First-principles data

compound; space group; system; method; remark; result
SnGe2STe2; No. 164; under 2 GPa; DFT (r2SCAN); doubtful; DOS near E_F (about ±0.2 eV) 0.048 states/eV per atom
TiPt2Al; No. 123; -3% (001) biaxial strain; DFT (r2SCAN); doubtful; strain energy per atom 18.77 meV/atom
Ta3NbO10; No. 8; -; TM; -; volume 13.9 Å³ per atom
MgCu2SiSe4; Pmn21; +1% uniaxial strain along [010]; hybrid DFT (HSE06); -; computed band-gap energy 2.13 eV